Computed values

Compound  Space group  System  Method  Result
MgIrZn  I4mm  -  DFT-LDA  basal-plane resistivity scaling figure of merit (ρ_0λ) 16.01 10⁻¹⁶ Ω m²; ρ_0λ along c 11.84 10⁻¹⁶ Ω m²
TaNiGe  P-6m2  -  DFT-LDA  heat of formation -0.4 eV/atom
La2Sc2Sn2N  I4/mmm  using the La2Sc2Ge2N cell parameters  rSCAN  electronic DOS in a window of about ±0.2 eV centered on the Fermi energy 0.739 states/eV per atom
Cr6AlSi  P4/mmm  -  PET-OMat-S (machine-learned potential)  elastic constant C44 117.6 GPa; polycrystalline Poisson's ratio ν (Hill average) 0.212; v_L (polycrystal) 6.946 km s⁻¹; polycrystalline shear wave velocity 4.198 km s⁻¹; Debye temperature Θ_D from the average sound velocity 595.8 K